DFT results

LDA predicts that Al2CuIr (P63mc) has a density of states within about 0.2 eV of the Fermi energy of 0.395 states/eV per atom.

LAK predicts that HfPd2Al (I4/mmm) has a ΔH_f of -0.73 eV atom⁻¹.

SOGGA11 predicts that TiPd2 (I4/mmm) (-1% uniaxial strain along [001]) has a lowest optical-branch frequency at the BZ center (negative for an imaginary mode) of 123.4 cm-1.

r2SCAN gives ordered Al1.75In0.25O3 (Pm) (remark: doubtful: two programs disagree under PBEsol) a cell parameter along the c axis of 14.40 angstrom.

HSE06 predicts that Al3B2As5 (Imm2) (biaxially strained by -3% in the (100) plane) has a calculated energy gap of 1.21 eV.

PBEsol predicts that Zr6Si2P (P-62m) has a ΔH_f of -0.94 eV atom⁻¹.

PBEsol predicts that ordered BaSe0.25Te0.75 (Pmmm) (biaxially strained by -2.4% in the (001) plane) has a lowest optical-branch frequency at the BZ center (negative for an imaginary mode) of 36.12 cm-1, a mean high-frequency relative permittivity of 6.262 and a zero-frequency electronic refractive index (directional average) of 2.502.

B1WC predicts that R-Nb2O5 has a calculated minimum direct band gap of 4.308 eV. Measurements on Nb2O5 (orthorhombic, Pbam) find a band gap of 3.5 eV.

MACE-MPA-0 (machine-learned potential) predicts that Na4AuHCl2 (P2/m) has a bulk elastic modulus of 21 GPa.

Stillinger-Weber (force field) gives ordered ZnSe0.5Te0.5 (P3m1) (remark: without LO-TO splitting) a highest optical phonon frequency at Γ of 314 cm-1.

HSE06 predicts that BiCa (P63/mmc) (biaxially strained by +1.6% in the (0001) plane) (remark: doubtful: the k-points may have missed a band edge, or a crossing of bands) has a calculated minimum direct band gap of 0.500 eV.

PBEsol gives AlTlCl2F4 (C2/m) (remark: doubtful) a hole effective mass m_h* harmonically averaged over directions of 1.229 m_e.